Calculated properties

## ternary skutterudite Ge₃Ir₂S₃ in R3̄, No. 148
DFT (r2SCAN) results
r2SCAN-calculated ε_inf: 11.99

## zircon-type cerium(IV) orthosilicate
DFT (r2SCAN) results
mass density: 5.06 g/cm3
formation energy with respect to competing phases: 22 meV atom⁻¹
atomisation energy per atom: 6.68 eV atom⁻¹

## ScCoSi in Pnma, (101) surface
r²SCAN+rVV10 results
WF: 3.4 eV

## Dy3MgIn in Cmcm, (110) surface
DFT (r2SCAN) results
surface energy per unit area: 1.1 J/m^2

## ThSc₄ in Cmmm, No. 65
DFT (r2SCAN) results
incompressibility: 54 GPa

## CaHgSi₂P₄ in I4̄, No. 82
r²SCANh results
calculated smallest direct gap: 1.25 eV
bandgap calculated with spin–orbit coupling (SOC): 1.26 eV
mass density: 3.96 g/cm3
formation energy with respect to competing phases: 88 meV atom⁻¹

## HfSiSe in P4/nmm
Eliashberg theory (on r²SCAN's linear response, with PBEsol's spin-orbit correction) results
Sommerfeld coefficient γ (r2SCAN, SOC-corrected where applicable): 1.28 mJ/(mol K²)
superconducting transition temperature from anisotropic Eliashberg theory in r2SCAN, including any correction for spin-orbit coupling: 0.0 K
r2SCAN electron-phonon coupling constant λ including any spin-orbit correction: 0.16
superconducting critical temperature Tc (isotropic Migdal–Eliashberg, r2SCAN, with any spin–orbit coupling correction): 0.0 K
λ × mean-squared phonon energy: 132 meV²
logarithmic moment ω_log of the Eliashberg spectral function at the r2SCAN level, after any spin-orbit correction: 17.4 meV

## CaAl2O4 in P21/m
Boltzmann equation in r²SCAN results
off-diagonal share of the lattice thermal conductivity at 300 K from r2SCAN Boltzmann transport: 3.25 %
ratio of maximum to minimum directional lattice thermal conductivity at 300 K from the Boltzmann transport equation with the r2SCAN functional: 1.78
κ_lat along the lowest-conductivity axis (T = 300 K, r²SCAN): 12.1 W/mK
average frequency-normalised phonon linewidth at 300 K (Boltzmann transport, r2SCAN): 1.06 %
lattice thermal conductivity (κxx + κyy + κzz)/3 at 300 K (r2SCAN, BTE): 16.67 W/mK

## CaH4As2O8 in P-1
r²SCAN+rVV10 results
ΔHf: -1.6 eV atom⁻¹

## Pt₄V₂O₉ in C2/c, No. 15
Boltzmann equation in r²SCAN+U results
remark: without scattering by spins
r2SCAN+U Boltzmann-transport phonon thermal conductivity anisotropy factor (highest/lowest direction) at T = 300 K: 1.66
lowest directional κL at 300 K (r2SCAN+U, phonon BTE): 4.39 W/mK
Tr(κph)/3 at 300 K from the phonon Boltzmann equation at the r2SCAN+U level: 5.69 W/mK
average lattice thermal conductivity at 300 K for a grain size of 20 nm (r2SCAN+U): 2.18 W/mK

## ThHf₄N₆ in Cmcm, No. 63
r²SCAN+rVV10 results
magnetic moment: 0.0 μB/atom

## Tl₃NbS₄ in I4̄3m, No. 217
DFT (r2SCAN) results
magnetic moment: 0.0 μB/atom